Relaxed structures from a DFT study of the reaction W-O + HF → W-F + H-O of one molecule with one W-O bond in amorphous WO3

They can include metastable forms, forms that only their symmetry keeps from distorting, and reference structures, such as a clean host or a free molecule. Many lattices were held, and may come from another functional. Learned potentials proposed many of the starting structures, and made any amorphous part.

A cell of the film with the gas or its products, at a minimum along the reaction's path (1 F, 1 H, 81 O and 27 W atoms), relaxed in r2SCAN+rVV10:
110
Lattice="13.3709 -1.4436 -0.6375 -1.4466 11.2492 -0.8458 -0.6031 -0.8131 14.2125" pbc="T T T"
O 10.897 9.232 -0.95
W 5.009 8.328 -0.689
O 6.395 4.594 -0.609
F 8.455 8.795 -0.63
O 10.832 0.453 -0.405
O -0.296 8.347 -0.394
O 12.217 4.461 -0.347
W 1.431 8.779 -0.144
H 9.148 9.201 -0.116
O 5.741 7.007 0.065
O 3.33 8.434 0.111
O 1.885 1.931 0.197
O 5.804 9.756 0.202
O 1.348 10.523 0.383
W 6.975 0.334 0.467
O 4.353 2.783 0.662
W 3.507 1.149 1.003
O 5.231 0.471 1.313
O 7.919 1.111 1.635
O 1.308 8.285 1.832
O 6.148 7.472 2.649
O 2.992 1.448 2.714
O 3.394 9.772 3.028
W 1.792 9.26 3.284
O 2.223 -0.481 4.316
W 6.111 7.119 4.305
O 3.171 3.357 4.365
O 4.41 5.983 4.419
O 6.88 5.417 4.496
W 2.516 1.44 4.67
O 1.704 8.286 4.791
O 7.668 7.909 4.944
O 5.044 8.583 5.088
O 0.961 1.875 5.211
W 3.654 4.687 5.446
O 2.069 5.771 5.467
O 8.006 3.203 5.812
O -0.401 6.844 5.87
O 3.523 1.232 6.045
O 5.282 4.141 6.103
W 7.199 4.624 6.239
O 8.539 5.926 6.406
W 1.188 7.148 6.378
O 5.923 6.754 6.638
W 8.12 7.774 6.844
W 4.927 8.345 6.922
O 3.269 7.688 6.962
O 9.64 8.518 6.959
O 2.896 4.218 7.132
O 0.817 8.848 7.249
O 6.85 9.059 7.164
O 4.565 10.053 7.652
O 1.238 6.074 7.954
O 7.192 4.551 8.133
O 11.925 4.127 8.245
O 8.166 0.731 8.404
O 0.554 3.438 8.435
O 7.844 7.049 8.644
W -0.003 9.826 8.591
W 1.889 4.452 8.691
O 5.149 7.842 8.92
O 0.175 -0.37 9.046
O 5.301 1.238 9.131
O -1.096 8.292 9.055
O 2.763 0.078 9.162
O 9.701 5.323 9.284
W 11.489 5.409 9.27
O 3.032 2.908 9.353
O 3.46 5.673 9.408
W 7.032 0.103 9.494
W 7.64 5.554 9.713
W 3.74 1.377 9.988
O 5.897 5.686 10.216
W 4.399 6.935 10.228
O 2.974 8.217 10.349
O 0.618 9.836 10.318
O 7.941 -0.966 10.592
O 7.9 3.914 10.633
O 1.437 4.835 10.617
O 10.973 7.236 10.81
O 7.172 1.44 10.903
O 4.438 -0.23 11.105
O 8.707 9.009 11.05
O 8.174 6.487 11.231
W 2.321 9.711 11.31
O 2.15 1.4 11.44
O 9.649 0.843 11.491
O 4.606 2.326 11.487
O 10.267 3.386 11.534
O -1.112 6.312 11.519
W 8.581 2.469 11.573
O 5.241 7.596 11.831
W 9.655 7.545 11.906
O 3.278 6.139 12.106
O -0.542 0.799 12.205
W 9.297 -0.706 12.427
W 1.931 4.893 12.369
O 1.189 8.4 12.357
W 11.226 4.648 12.548
O 3.684 9.475 12.496
O 0.486 3.415 12.636
W 0.864 1.647 12.671
O 9.885 5.787 12.951
O 3.041 3.664 13.124
O 8.169 2.627 13.208
O 7.666 -0.791 13.271
W 4.713 2.522 13.3
O 3.084 -0.268 13.397
O 1.037 5.894 13.527
O 5.77 1.014 13.622

A cell of the film with the gas or its products, at a minimum along the reaction's path (1 F, 1 H, 81 O and 27 W atoms), relaxed in r2SCAN+rVV10:
110
Lattice="13.3709 -1.4436 -0.6375 -1.4466 11.2492 -0.8458 -0.6031 -0.8131 14.2125" pbc="T T T"
O 10.971 9.233 -1.033
W 5.023 8.351 -0.66
O 6.346 4.614 -0.575
O 11.07 0.439 -0.397
O -0.307 8.367 -0.422
O 12.083 4.586 -0.234
H 10.559 9.498 -0.198
W 1.426 8.769 -0.145
O 5.762 7.034 0.093
O 3.338 8.444 0.125
O 1.874 1.899 0.197
O 5.822 9.775 0.232
O 1.323 10.51 0.378
W 6.999 0.369 0.54
O 4.317 2.781 0.693
W 3.501 1.137 1.028
O 5.197 0.447 1.337
O 7.813 1.145 1.803
O 1.291 8.278 1.83
O 2.961 1.431 2.732
O 5.999 7.565 2.652
O 3.364 9.753 3.061
W 1.76 9.24 3.298
O 2.193 -0.499 4.327
W 6.019 7.157 4.295
O 3.089 3.357 4.373
O 6.799 5.425 4.399
O 4.337 6.002 4.421
W 2.463 1.428 4.678
O 1.653 8.258 4.8
O 7.613 7.89 4.905
O 5.002 8.612 5.12
O 0.894 1.838 5.199
W 3.594 4.687 5.444
O 2.007 5.759 5.482
O 7.947 3.187 5.635
O 5.244 4.126 6.047
O -0.448 6.843 5.951
O 3.46 1.239 6.063
W 7.152 4.607 6.085
O 8.493 5.876 6.314
W 1.154 7.144 6.413
O 5.894 6.738 6.601
W 8.092 7.736 6.803
O 9.627 8.455 6.893
O 3.254 7.672 6.979
W 4.907 8.336 6.959
O 2.902 4.235 7.151
O 6.849 9.029 7.16
O 0.822 8.856 7.262
O 4.564 10.018 7.728
O 7.165 4.47 8.04
O 1.244 6.074 7.987
O 11.962 4.076 8.261
O 0.567 3.425 8.44
O 8.212 0.63 8.574
O 7.844 6.955 8.563
W 0 9.806 8.628
W 1.892 4.444 8.72
O 5.179 7.792 8.92
O 0.163 -0.396 9.12
O -1.067 8.247 9.067
O 2.758 0.073 9.187
O 5.304 1.223 9.157
O 9.686 5.238 9.216
W 11.48 5.363 9.257
O 3.037 2.906 9.365
O 3.479 5.643 9.447
W 7.019 0.054 9.63
W 7.623 5.405 9.572
W 3.742 1.371 10.004
O 5.94 5.651 10.19
W 4.416 6.919 10.248
O 0.648 9.812 10.339
O 3.019 8.206 10.369
O 7.917 3.877 10.616
O 1.424 4.833 10.632
O 10.855 7.192 10.703
O 7.853 -1.04 10.753
O 9.015 9.191 10.77
O 7.137 1.439 10.978
O 4.466 -0.24 11.113
O 8.216 6.525 11.091
W 2.359 9.715 11.34
O 2.172 1.396 11.458
O 4.602 2.319 11.516
O -1.186 6.318 11.534
O 10.242 3.363 11.607
O 9.546 0.78 11.656
W 8.575 2.436 11.655
W 9.515 7.626 11.713
O 5.245 7.556 11.849
O 3.274 6.115 12.135
O -0.504 0.785 12.18
W 1.917 4.89 12.389
O 1.228 8.388 12.364
O 3.738 9.492 12.506
W 9.396 -0.825 12.581
O 0.47 3.411 12.645
W 11.145 4.707 12.597
W 0.877 1.647 12.678
F 7.768 8.546 12.703
O 9.822 5.857 12.927
O 3.005 3.642 13.147
W 4.689 2.522 13.329
O 8.125 2.688 13.264
O 3.107 -0.276 13.406
O 7.76 -0.604 13.453
O 1.023 5.891 13.551
O 5.754 1.037 13.695

A cell of the film after the reaction (1 F, 1 H, 81 O and 27 W atoms), relaxed in r2SCAN+rVV10:
110
Lattice="13.3709 -1.4436 -0.6375 -1.4466 11.2492 -0.8458 -0.6031 -0.8131 14.2125" pbc="T T T"
O 11.005 9.247 -1.051
W 5.031 8.351 -0.66
O 6.349 4.612 -0.572
O 11.082 0.443 -0.401
O -0.301 8.368 -0.42
O 12.079 4.594 -0.231
H 10.608 9.54 -0.219
W 1.434 8.765 -0.142
O 5.775 7.035 0.09
O 3.346 8.441 0.128
O 1.876 1.897 0.199
O 5.827 9.775 0.234
O 1.331 10.505 0.382
W 7.005 0.369 0.54
O 4.321 2.779 0.693
W 3.507 1.133 1.027
O 5.202 0.445 1.337
O 7.812 1.15 1.804
O 1.298 8.272 1.833
O 5.982 7.559 2.649
O 2.965 1.426 2.732
O 3.35 9.769 3.071
W 1.75 9.242 3.3
O 2.17 -0.504 4.318
W 6.009 7.152 4.293
O 3.072 3.352 4.376
O 6.791 5.421 4.397
O 4.329 5.996 4.42
W 2.424 1.427 4.664
O 1.646 8.26 4.802
O 7.605 7.886 4.899
O 0.838 1.842 5.126
O 4.996 8.608 5.119
W 3.585 4.682 5.444
O 2.002 5.759 5.485
O 7.938 3.184 5.637
O 5.237 4.121 6.044
O -0.453 6.844 5.958
O 3.373 1.244 6.084
W 7.145 4.605 6.084
O 8.488 5.874 6.308
W 1.151 7.145 6.416
O 5.89 6.734 6.599
W 8.091 7.734 6.794
O 9.625 8.454 6.878
O 3.251 7.672 6.981
W 4.905 8.334 6.958
O 2.898 4.234 7.153
O 6.848 9.027 7.156
O 0.823 8.857 7.265
O 4.566 10.016 7.731
O 7.163 4.473 8.039
O 1.242 6.074 7.99
O 11.967 4.069 8.268
O 0.567 3.423 8.447
O 8.214 0.627 8.576
O 7.847 6.955 8.557
W 0.003 9.806 8.632
W 1.891 4.445 8.724
O 5.181 7.79 8.92
O 0.16 -0.4 9.129
O -1.061 8.241 9.068
O 2.756 0.072 9.191
O 5.305 1.22 9.159
O 9.689 5.237 9.213
W 11.484 5.361 9.259
O 3.039 2.906 9.367
O 3.481 5.641 9.447
W 7.021 0.051 9.633
W 7.629 5.408 9.57
W 3.743 1.372 10.007
O 5.945 5.652 10.191
W 4.422 6.914 10.248
O 0.649 9.81 10.344
O 3.023 8.205 10.37
O 7.918 3.878 10.613
O 1.426 4.835 10.635
O 10.859 7.189 10.698
O 7.857 -1.041 10.756
O 9.018 9.192 10.769
O 7.139 1.438 10.978
O 4.466 -0.241 11.115
O 8.223 6.529 11.085
W 2.363 9.71 11.34
O 2.178 1.395 11.463
O 4.607 2.32 11.517
O -1.185 6.319 11.54
O 10.239 3.373 11.612
O 9.549 0.785 11.656
W 8.575 2.439 11.654
W 9.524 7.628 11.713
O 5.249 7.558 11.848
O 3.28 6.112 12.136
O -0.499 0.785 12.178
W 1.922 4.888 12.392
O 1.235 8.384 12.367
O 3.744 9.493 12.506
W 9.404 -0.822 12.58
O 0.475 3.41 12.647
W 11.144 4.716 12.601
W 0.881 1.646 12.68
F 7.791 8.547 12.714
O 9.824 5.872 12.931
O 3.01 3.64 13.149
W 4.692 2.52 13.33
O 8.123 2.691 13.263
O 3.108 -0.28 13.41
O 7.771 -0.605 13.458
O 1.029 5.888 13.555
O 5.758 1.034 13.693

A cell of the film after the reaction (1 F, 1 H, 81 O and 27 W atoms), relaxed in r2SCAN+rVV10:
110
Lattice="11.4241 1.3302 -2.0647 1.1292 13.9252 0.4156 -1.9872 0.5118 13.5165" pbc="T T T"
O 11.371 9.396 -1.596
O 6.883 12.01 -0.665
O 8.906 2.414 -0.465
O 9.588 11.261 -0.113
O 8.659 13.879 -0.039
O 5.016 7.255 0.194
O 1.7 10.447 0.22
W 7.578 1.64 0.251
O 7.079 8.879 0.494
O 4.604 12.669 0.633
W 1.563 8.505 0.692
W 5.488 9.353 0.882
O 6.64 2.984 1.243
O 2.5 6.912 1.172
W 4.304 6.678 1.698
O 4.67 4.904 1.77
O 8.308 1.162 1.926
O 4.265 2.202 1.874
O 5.871 10.811 1.939
O 4.344 8.59 2.187
O 6.635 13.502 2.159
W 5.213 12.568 2.347
O 1.664 9.278 2.395
O 1.575 2.508 2.813
W 5.631 3.348 2.79
F 5.932 6.897 2.781
O 0.659 11.798 2.898
O 10.078 9.703 3.145
O 3.442 11.394 3.063
O 4.128 13.929 3.107
W 3.058 1.806 3.241
H 6.498 5.688 3.367
O 6.577 4.709 3.555
O 3.364 6.386 3.608
W 1.848 10.776 3.55
O 6.636 2.093 3.662
O 10.436 6.077 3.893
O 4.2 3.221 4.031
O 10.742 13.706 4.19
W 9.472 15.008 4.207
O 9.439 2.361 4.323
O 5.912 11.992 4.281
O 8.208 13.449 4.47
O 0.722 6.665 4.631
O 1.311 9.342 4.794
O 2.981 1.215 5.059
O 1.593 4.31 5.125
W 2.503 5.932 5.073
O 8.51 10.941 5.309
O 1.843 11.634 5.372
W 7.138 12.379 5.499
W 0.27 8.131 5.66
O 3.901 5.15 6.078
O 0.546 2.09 6.217
W 10.085 11.412 6.158
O 6.364 13.963 6.18
O 9.044 15.061 6.236
O 2.508 7.285 6.287
W 0.346 3.927 6.615
W 3.932 1.045 6.671
O 0.089 9.957 6.968
O 6.469 11.485 7.025
W 1.129 11.788 7.03
O 8.881 12.693 6.992
O 3.277 2.798 7.171
O 1.399 13.541 7.349
O 0.246 7.4 7.421
O 10.401 10.258 7.354
O 1.447 5.015 7.647
W 9.902 14.297 7.59
W 3.96 4.446 7.816
W -0.136 1.3 7.875
O 5.325 1.491 7.891
O 4.224 13.767 7.941
O 5.642 4.322 7.995
O -0.606 3.097 8.118
O 2.39 11.121 8.063
W 1.806 6.979 8.459
O 3.513 6.118 8.551
O -0.21 11.695 8.636
O 1.259 1.302 8.834
O 2.514 8.635 8.787
O 7.781 10.095 8.979
O 4.874 10.419 8.951
W 6.538 11.243 8.951
O 10.421 12.815 9.027
O 7.211 13.012 8.95
O 9.04 14.987 8.977
O -0.103 14.169 9.488
O 3.569 3.686 9.643
O 1.111 6.569 9.947
W 3.199 10.133 9.87
W 7.171 14.648 9.892
O 6.299 2.526 10.212
O 1.445 10.334 10.55
O 3.437 11.895 10.675
O 5.664 14.385 10.732
W 4.896 3.516 10.871
O 6.433 11.616 10.858
O 3.857 9.143 11.078
O 5.45 5.072 11.262
O 8.046 13.694 11.314
O 3.196 14.507 11.783
W 0.406 10.935 12.01
O 1.245 12.575 12.006
W 3.144 12.885 12.25
W 6.723 12.752 12.341
O 4.271 2.707 12.371
O 0.307 9.033 12.463
O 2.58 10.686 13.068

A cell of the film with the gas or its products, at a minimum along the reaction's path (1 F, 1 H, 81 O and 27 W atoms), relaxed in r2SCAN+rVV10:
110
Lattice="13.3709 -1.4436 -0.6375 -1.4466 11.2492 -0.8458 -0.6031 -0.8131 14.2125" pbc="T T T"
F 11.146 9.214 -1.159
O 10.477 6.583 -0.927
O 6.458 4.592 -0.579
O 1.745 6.72 -0.605
W 5.126 8.326 -0.63
O 8.518 8.496 -0.641
O 12.395 4.527 -0.488
O 11.009 0.53 -0.411
O -0.211 8.427 -0.393
W 1.534 8.765 -0.08
O 5.838 6.993 0.118
O 3.447 8.442 0.167
O 1.983 1.911 0.255
O 5.918 9.761 0.251
W 7.087 0.34 0.535
O 1.474 10.505 0.455
O 4.452 2.781 0.729
W 3.62 1.133 1.051
O 5.349 0.47 1.383
O 8.017 1.131 1.704
O 1.362 8.263 1.883
O 5.927 7.625 2.671
O 3.073 1.433 2.761
O 3.356 9.788 3.171
W 1.753 9.256 3.357
O 2.172 -0.49 4.323
W 5.982 7.2 4.309
O 3.07 3.384 4.392
O 6.78 5.474 4.389
O 4.316 6.03 4.449
W 2.443 1.442 4.662
O 7.578 7.936 4.914
O 1.6 8.299 4.876
O 0.855 1.864 5.107
O 4.97 8.636 5.163
W 3.59 4.7 5.469
O 2.009 5.784 5.535
O 7.962 3.232 5.587
O 5.252 4.138 6.034
O -0.46 6.81 6.008
O 3.379 1.259 6.089
W 7.156 4.638 6.059
O 8.488 5.923 6.296
W 1.134 7.147 6.47
O 5.882 6.759 6.63
W 8.093 7.772 6.799
O 9.618 8.51 6.865
O 3.234 7.71 7.038
W 4.895 8.345 7
O 2.917 4.234 7.181
O 6.847 9.052 7.183
O 0.746 8.825 7.368
O 4.578 10.045 7.753
O 7.176 4.497 8
O 1.261 6.068 8.039
O 12.02 4.168 8.268
O 8.186 0.745 8.462
O 0.589 3.425 8.501
O 7.89 6.98 8.586
W 0.013 9.845 8.73
W 1.918 4.445 8.761
O 5.196 7.816 8.957
O 2.773 0.058 9.241
O 5.326 1.227 9.175
O 9.691 5.207 9.189
O 0.157 -0.369 9.251
O -1.103 8.315 9.27
O 3.067 2.89 9.398
W 11.492 5.37 9.351
W 7.703 5.4 9.537
O 3.511 5.649 9.462
W 7.086 0.087 9.571
W 3.78 1.367 10.046
O 5.985 5.655 10.168
W 4.504 6.87 10.278
O 3.071 8.201 10.405
O 0.675 9.833 10.438
O 7.883 3.796 10.499
O 8.045 -0.972 10.632
O 1.504 4.809 10.686
O 7.185 1.397 10.982
O 4.496 -0.247 11.144
O 10.837 6.754 11.068
O 8.239 6.32 11.185
O 8.689 8.923 11.222
H 11.557 7.378 11.261
W 2.439 9.673 11.36
O 9.716 0.882 11.506
O 2.201 1.387 11.516
O 4.65 2.307 11.538
O -1.02 6.174 11.537
W 8.624 2.451 11.592
O 10.171 3.579 11.573
O 5.334 7.553 11.873
O 3.365 6.112 12.145
O -0.485 0.796 12.293
W 2.003 4.883 12.44
W 9.109 7.358 12.401
O 1.312 8.391 12.421
W 9.42 -0.702 12.486
W 11.251 4.793 12.533
O 3.814 9.483 12.535
W 0.924 1.647 12.75
O 0.56 3.419 12.72
O 8.191 2.639 13.217
O 3.112 3.653 13.19
O 7.809 -0.761 13.35
W 4.789 2.504 13.352
O 3.206 -0.282 13.471
O 5.867 1.011 13.677

A cell of the film after the gas was taken out (81 O and 27 W atoms), relaxed in r2SCAN+rVV10:
108
Lattice="13.3709 -1.4436 -0.6375 -1.4466 11.2492 -0.8458 -0.6031 -0.8131 14.2125" pbc="T T T"
O 10.463 9.109 -0.852
W 5.003 8.3 -0.668
O 6.475 4.543 -0.585
O 1.654 6.687 -0.629
O 10.903 0.492 -0.514
O 12.215 4.408 -0.333
O -0.296 8.315 -0.34
W 1.431 8.764 -0.102
O 5.733 6.972 0.078
O 3.335 8.427 0.15
O 5.841 9.722 0.194
O 1.931 1.913 0.274
W 7.034 0.299 0.44
O 1.364 10.507 0.432
O 4.407 2.755 0.687
W 3.568 1.121 1.063
O 5.277 0.431 1.322
O 7.956 1.091 1.614
O 1.315 8.262 1.875
O 6.139 7.405 2.705
O 3.069 1.421 2.777
O 3.39 9.747 3.091
W 1.786 9.233 3.332
O 2.22 -0.505 4.352
O 3.172 3.331 4.424
W 6.106 7.073 4.365
O 4.399 5.945 4.484
O 6.861 5.359 4.574
W 2.534 1.407 4.723
O 1.682 8.261 4.841
O 7.666 7.851 5.008
O 5.037 8.539 5.13
O 0.983 1.845 5.272
W 3.626 4.662 5.512
O 2.043 5.747 5.518
O 7.955 3.155 5.902
O -0.427 6.83 5.919
O 3.542 1.191 6.094
O 5.244 4.124 6.209
W 7.163 4.587 6.317
W 1.162 7.128 6.429
O 8.51 5.878 6.497
O 5.908 6.721 6.697
W 8.095 7.734 6.918
O 3.25 7.653 7.005
W 4.905 8.316 6.967
O 9.618 8.468 7.049
O 2.834 4.173 7.179
O 6.831 9.028 7.208
O 0.798 8.829 7.302
O 4.536 10.029 7.666
O 1.199 6.05 8.003
O 7.182 4.511 8.235
O 8.142 0.68 8.338
O 11.829 4.186 8.278
O 0.508 3.421 8.533
W -0.02 9.832 8.627
W 1.854 4.43 8.748
O 7.794 7.025 8.72
O 5.128 7.82 8.96
O 0.17 -0.354 9.069
O 5.287 1.226 9.14
O -1.136 8.329 9.104
O 2.753 0.076 9.201
W 11.462 5.456 9.344
O 3.018 2.897 9.403
O 9.671 5.397 9.435
O 3.426 5.658 9.436
W 7.02 0.105 9.469
W 7.578 5.529 9.788
W 3.738 1.368 10.025
O 5.841 5.64 10.273
W 4.351 6.928 10.265
O 2.94 8.202 10.373
O 0.609 9.839 10.354
O 7.913 -0.963 10.579
O 1.433 4.808 10.684
O 7.222 1.479 10.83
O 7.926 3.961 10.773
O 11.053 7.263 10.938
O 8.719 8.992 10.982
O 4.435 -0.241 11.136
O 8.034 6.535 11.348
W 2.308 9.709 11.347
O 9.679 0.804 11.368
O 2.182 1.394 11.502
O 4.639 2.318 11.508
O 10.342 3.323 11.499
O -1.069 6.316 11.54
W 8.653 2.439 11.565
O 5.232 7.579 11.849
W 9.582 7.481 11.88
O 3.267 6.142 12.136
O -0.498 0.768 12.282
W 9.336 -0.717 12.359
W 1.942 4.867 12.428
O 1.183 8.386 12.399
O 3.689 9.453 12.508
W 11.26 4.603 12.557
W 0.906 1.615 12.749
O 0.528 3.385 12.723
O 9.869 5.68 12.894
O 8.277 2.478 13.217
O 3.101 3.672 13.166
O 7.727 -0.838 13.267
W 4.757 2.502 13.321
O 3.088 -0.287 13.439
O 5.795 0.969 13.609

A cell of the film after the reaction (1 F, 1 H, 81 O and 27 W atoms), relaxed in r2SCAN+rVV10:
110
Lattice="13.3709 -1.4436 -0.6375 -1.4466 11.2492 -0.8458 -0.6031 -0.8131 14.2125" pbc="T T T"
O 10.466 9.135 -0.827
W 5.002 8.337 -0.666
O 6.461 4.593 -0.649
O 1.656 6.73 -0.62
O 10.84 0.496 -0.496
O -0.297 8.357 -0.298
O 12.23 4.457 -0.243
W 1.431 8.807 -0.084
O 5.729 7.019 0.102
O 3.338 8.473 0.153
O 5.848 9.772 0.165
O 1.93 1.97 0.278
W 7.026 0.342 0.394
O 1.374 10.549 0.441
O 4.411 2.803 0.672
W 3.577 1.171 1.052
O 5.291 0.484 1.307
O 7.994 1.131 1.533
O 1.334 8.303 1.891
O 3.079 1.47 2.768
O 6.289 7.363 2.767
O 3.371 9.841 3.113
W 1.772 9.304 3.337
O 2.175 -0.452 4.321
O 3.103 3.388 4.418
O 4.473 5.914 4.438
W 6.173 7.039 4.426
W 2.448 1.465 4.686
O 6.927 5.34 4.675
O 1.666 8.35 4.857
O 0.865 1.901 5.133
O 7.717 7.807 5.126
O 5.086 8.525 5.125
W 3.642 4.692 5.5
O 2.133 5.855 5.534
O -0.392 6.809 5.87
O 7.914 3.077 5.987
O 3.375 1.268 6.117
O 5.241 4.061 6.184
O 10.119 7.85 6.215
W 7.133 4.51 6.415
W 1.159 7.196 6.429
O 8.538 5.785 6.594
O 5.771 6.657 6.734
W 8.56 7.653 6.857
O 3.224 7.806 7.031
W 4.926 8.293 6.957
O 2.85 4.23 7.178
O 6.979 8.941 7.174
O 0.696 8.864 7.3
O 1.216 6.113 7.995
H 7.163 9.408 8.018
F 9.156 8.857 8.229
O 8.082 0.861 8.296
O 11.875 4.172 8.344
O 7.139 4.41 8.298
O 6.13 -1.185 8.462
O 0.5 3.488 8.487
W 1.853 4.481 8.735
O 7.828 6.898 8.687
W -0.106 9.847 8.658
O 5.154 7.882 8.979
O 5.234 1.232 9.134
O -1.181 8.327 9.148
O 0.071 -0.334 9.16
O 2.674 0.1 9.202
W 7.01 0.214 9.438
O 2.978 2.921 9.392
W 11.469 5.434 9.406
O 3.434 5.705 9.425
O 9.684 5.337 9.483
W 7.573 5.534 9.817
W 3.676 1.381 10.015
O 5.83 5.669 10.286
W 4.361 6.968 10.262
O 8.014 -0.918 10.415
O 2.931 8.231 10.371
O 0.57 9.856 10.363
O 1.428 4.857 10.671
O 7.92 3.944 10.821
O 7.201 1.471 10.887
O 11.033 7.253 10.972
O 8.679 8.977 11.026
O 4.38 -0.218 11.124
W 2.28 9.725 11.345
O 9.688 0.83 11.373
O 8.033 6.511 11.388
O 2.141 1.422 11.5
O 4.596 2.343 11.483
W 8.647 2.448 11.618
O 10.337 3.338 11.6
O -1.067 6.315 11.612
W 9.568 7.483 11.922
O 5.23 7.616 11.852
O 3.264 6.18 12.141
W 9.323 -0.704 12.343
O -0.536 0.822 12.323
W 1.93 4.914 12.421
O 1.165 8.416 12.406
O 3.668 9.487 12.5
W 11.257 4.626 12.632
O 0.507 3.439 12.718
W 0.879 1.667 12.76
O 9.867 5.705 12.966
O 7.673 -0.81 13.167
O 3.079 3.706 13.152
W 4.74 2.546 13.288
O 8.263 2.465 13.269
O 3.072 -0.255 13.44
O 5.777 1.013 13.575

A cell of the film with the gas or its products, at a minimum along the reaction's path (1 F, 1 H, 81 O and 27 W atoms), relaxed in r2SCAN+rVV10:
110
Lattice="13.3709 -1.4436 -0.6375 -1.4466 11.2492 -0.8458 -0.6031 -0.8131 14.2125" pbc="T T T"
O 10.634 9.107 -0.793
O 6.4 4.547 -0.576
W 4.925 8.293 -0.641
O 10.841 0.453 -0.369
O 12.233 4.375 -0.308
O -0.361 8.302 -0.34
W 1.354 8.78 -0.112
O 3.243 8.443 0.138
O 1.84 1.915 0.228
O 5.557 6.943 0.161
O 5.716 9.712 0.267
O 1.26 10.527 0.408
W 6.928 0.292 0.519
F 8.081 8.017 0.532
O 4.312 2.765 0.691
W 3.455 1.141 1.053
H 7.523 7.721 1.236
O 5.161 0.437 1.348
O 7.829 1.077 1.715
O 1.256 8.296 1.873
O 6.461 7.359 2.735
O 2.952 1.455 2.76
O 3.403 9.716 3.038
W 1.792 9.246 3.32
O 2.261 -0.475 4.382
O 3.252 3.342 4.41
W 6.266 7.043 4.404
O 4.531 5.936 4.469
W 2.596 1.434 4.748
O 6.986 5.34 4.656
O 1.711 8.274 4.829
O 7.78 7.825 5.119
O 5.157 8.51 5.126
O 1.092 1.881 5.408
W 3.714 4.675 5.497
O 2.138 5.763 5.484
O -0.365 6.782 5.851
O 3.693 1.198 6.047
O 8.024 3.123 6.033
O 5.31 4.106 6.217
W 7.221 4.555 6.427
W 1.205 7.111 6.398
O 8.565 5.851 6.626
O 5.958 6.702 6.728
O 3.294 7.664 6.971
W 4.958 8.304 6.962
W 8.14 7.702 7.051
O 2.899 4.186 7.16
O 9.66 8.428 7.244
O 0.796 8.787 7.299
O 6.872 9.006 7.276
O 4.576 10.014 7.664
O 1.234 6.034 7.963
O 11.81 4.184 8.281
O 7.162 4.49 8.317
O 8.187 0.664 8.478
O 0.54 3.412 8.46
W -0.036 9.797 8.608
W 1.886 4.411 8.714
O 7.771 7.002 8.828
O 0.188 -0.371 8.999
O 5.118 7.802 8.975
O -1.171 8.326 9.12
O 2.76 0.048 9.184
O 5.295 1.201 9.168
O 3.027 2.879 9.38
W 11.428 5.439 9.359
O 3.422 5.661 9.44
W 7.014 0.065 9.543
O 9.646 5.345 9.483
W 7.548 5.509 9.907
W 3.727 1.342 10.017
O 5.803 5.624 10.345
W 4.324 6.934 10.286
O 0.585 9.842 10.337
O 2.917 8.203 10.386
O 1.418 4.795 10.644
O 7.862 -1.014 10.672
O 7.881 3.908 10.838
O 7.166 1.423 10.938
O 10.99 7.241 10.963
O 4.414 -0.252 11.146
O 8.643 8.933 11.154
O 8.023 6.479 11.437
W 2.263 9.713 11.36
O 9.627 0.753 11.499
O 2.126 1.386 11.462
O 4.589 2.295 11.525
O 10.291 3.27 11.564
O -1.122 6.279 11.557
W 8.592 2.389 11.652
O 5.19 7.566 11.897
W 9.592 7.443 12.003
O 3.213 6.147 12.138
O -0.566 0.774 12.218
W 1.888 4.868 12.402
O 1.109 8.399 12.387
W 9.279 -0.758 12.503
O 3.628 9.448 12.537
W 11.225 4.551 12.583
W 0.838 1.618 12.694
O 0.46 3.388 12.669
O 9.849 5.643 12.963
O 3.031 3.666 13.15
W 4.692 2.495 13.334
O 8.219 2.468 13.303
O 7.654 -0.844 13.373
O 3.036 -0.271 13.426
O 0.986 5.877 13.55
O 5.728 0.972 13.667
